DFT results

| Compound | Space group | Case | Method | Result |
|---|---|---|---|---|
| ordered Cd0.75Zn0.25S0.75Te0.25 | Pm | +1% biaxial strain in (010), no Poisson relaxation | MACE-MPA-0+D3(BJ) (machine-learned potential) | lowest optical-branch frequency at the BZ center (negative for an imaginary mode) 38.75 cm-1 |
| ordered In0.4Ga0.6As0.2P0.8 | R3m | - | DFT (PBEsol) | lowest optical-branch frequency at the BZ center (negative for an imaginary mode) 37.45 cm-1; direction-averaged lattice contribution to the thermal conductivity at 300 K 19.40 W/mK; κ_L (⊥ c, 300 K) 22.54 W/mK; average lattice thermal conductivity of the isotopically pure crystal at 300 K 19.77 W/mK |
| MgCd2Hg2Se5 | I-4m2 | -2.4% uniaxial strain along [110] | DFT (PBEsol) | lowest optical-branch frequency at the BZ center (negative for an imaginary mode) 19.06 cm-1 |
| BaAgSnSb | Cmcm | on the lattice of BaCuSnSb | MACE-MPA-0 (machine-learned potential) | lowest optical-branch frequency at the BZ center (negative for an imaginary mode) -34.07 cm-1 |
| Ti3GaB4 | Pmmm | - | PET-OMAD-S (machine-learned potential) | lowest optical-branch frequency at the BZ center (negative for an imaginary mode) 177.9 cm-1 |
| CsLiHgF6 | P3m1 | - | DFT (PBEsol) | lowest optical-branch frequency at the BZ center (negative for an imaginary mode) -45.61 cm-1 |
| NaNbF6 (sodium hexafluoroniobate(V)) | Fm-3m | - | DFT (PBEsol) | lowest optical-branch frequency at the BZ center (negative for an imaginary mode) 16.63 cm-1 |
| Au2BrI | P42cm | - | r2SCAN+D3(BJ) | lowest optical-branch frequency at the BZ center (negative for an imaginary mode) 19.37 cm-1 |
| Y2TaNbSi2 | P-4m2 | - | DFT (PBEsol) | lowest optical-branch frequency at the BZ center (negative for an imaginary mode) 126.3 cm-1 |
| AuGaS2 | I-42d | - | optB88-vdW | lowest optical-branch frequency at the BZ center (negative for an imaginary mode) -25.72 cm-1 |
| SiBr2Cl | C2/m | - | rVV10 | lowest optical-branch frequency at the BZ center (negative for an imaginary mode) 22.32 cm-1 |
| HfScZn2 | Fm-3m | - | PET-OMAD-S (machine-learned potential) | lowest optical-branch frequency at the BZ center (negative for an imaginary mode) 148.1 cm-1 |
| Fe7Pt | Im-3m | - | SevenNet-0 (machine-learned potential) | lowest optical-branch frequency at the BZ center (negative for an imaginary mode) -67.74 cm-1 |
| TaRuIrRh | Pmmm | - | DFT (PBEsol) | lowest optical-branch frequency at the BZ center (negative for an imaginary mode) 127.9 cm-1; λ 0.366; 300 K electron mean free path 9.493 nm |
| MnAu5 | P-62m | at p = 6 GPa | DFT (r2SCAN) | lowest optical-branch frequency at the BZ center (negative for an imaginary mode) 55.15 cm-1 |
| VNbC2 | I41/amd | - | DFT (PBEsol) | lowest optical-branch frequency at the BZ center (negative for an imaginary mode) 206.7 cm-1 |